Calculations on Sr2CdBiSb (Cmc21) with HSE06 hybrid DFT yield a calculated electronic band gap of 0.73 eV.